{"formula": "PtTi4Al5", "sg": "P4/m", "xc": "PET-OMat-S (machine-learned potential)", "remark": "without LO-TO splitting", "top optical phonon [cm-1]": 353}
{"formula": "Si2H2Cl4", "sg": "P21/c", "case": "at 2 GPa", "xc": "r²SCAN+rVV10", "remark": "without LO-TO splitting", "top optical phonon [cm-1]": 2317}
{"formula": "ordered Sr0.25Ca0.75Au", "sg": "P3m1", "xc": "hybrid DFT (HSE06)", "remark": "without LO-TO splitting", "top optical phonon [cm-1]": 212}
{"formula": "Sr3CoN3", "sg": "Cmcm", "xc": "MACE-MPA-0 (machine-learned potential)", "remark": "without LO-TO splitting", "top optical phonon [cm-1]": 554}